First-principles data

Compound & Space group & Case & Method & Remark & Formation energy [eV] \\
\hline
zinc gallate spinel & - & neutral O vacancy (V$_\text{O}$), vs. pure elements, 28 atoms/cell & r2SCAN meta-GGA & - & 5.37 \\
iron antimonate (FeSbO$_4$) & Cmmm & neutral Fe vacancy (V$_\text{Fe}$), vs. pure elements, 24 atoms/cell & DFT (PBEsol) & doubtful & 4.72 \\